ωB97M-V/SMD//B3LYP-D4 gives the aqueous oxidation of the Ge-Si bond of GeH(SiH3)2-SiH3 (a cluster model of SiGe) by H2SO5 (3 further explicit waters, etchant at 1 mol/L, its parts already together, one-step oxidation) (remark: this method missed its lab check; probably too high, as this functional overestimates saddles with a long O-O bond) an electronic energy of the transition state relative to the separated reactants (Ge-O forms, Si-O forms, Ge-Si breaks, O-O breaks and H transfer) of 88.7 kJ/mol. ωB97M-V/SMD//B3LYP-D4 gives the aqueous oxidation of the Ge-Ge bond of GeH2-Ge on an edge of a ten-atom cage cut from germanium and capped with H, as on a (100) face (a cluster model of germanium) by H2O2 (3 further explicit waters, etchant at 1 mol/L, one-step oxidation) (remark: this method missed its lab check; probably too high, as this functional overestimates saddles with a long O-O bond) an electronic energy of the transition state relative to the separated reactants (2 Ge-O bonds form, Ge-Ge breaks, O-O breaks and H transfer) of 122.2 kJ/mol.